## As_2O≡Ga• centre near the interface of Al₂O₃ on cation-terminated In₀.₅Ga₀.₅As(001), 0.5 Å into the In0.5Ga0.5As from interface 1, the upper cation-terminated (001) face of In0.5Ga0.5As against Al2O3, total charge 0, reaction: Ga-H + HF → Ga-F + H2
r²SCAN+rVV10 results
remark: one path at one site in one model; not checked against measurements
E(initial) w.r.t. isolated passivated site (q = 0) + gas-phase HF: -0.55 eV
energy of the activated complex (ref. charge-neutral passivated site alone and free HF): -0.17 eV
energy of the final configuration relative to an isolated uncharged passivated centre and one HF molecule in vacuum: -1.14 eV
ΔE_rxn (separated reactants → separated products): -1.02 eV